- saddle point for the gas-phase Ta(CH$_{3}$)$_{3}$ClI + HI → Ta(CH$_{3}$)$_{3}$I$_{2}$ + HCl protonolysis reaction, on the singlet surface: ωB97X-D3(BJ) d(Ta–Cl) of the breaking bond 2.55 Å, bond order (Mayer) of the Ta–Cl bond undergoing cleavage 0.66, d(H–I) of the breaking bond 1.79 Å, bond order (Mayer) of the H–I bond undergoing cleavage 0.60, length of the forming Ta–I bond 2.98 Å, Mayer bond order (MBO) of the Ta–I bond being formed 0.53
- Ta(CH$_{3}$)$_{3}$Cl$_{2}$ + CH$_{3}$CH$_{2}$OH → Ta(CH$_{3}$CH$_{2}$O)(CH$_{3}$)$_{3}$Cl + HCl (gas-phase protonolysis): ωB97X-D3(BJ) r(Ta–Cl) of the reacting bond in the first reactant 2.33 Å, MBO of the reacting Ta–Cl bond in reactant 1 1.11, atomic charge of Ta in the first reactant from Hirshfeld population analysis 0.68 e, r(H-O) for the reacting bond of reactant 2 0.96 Å, MBO(H–O) for the reacting bond in the second reactant 0.98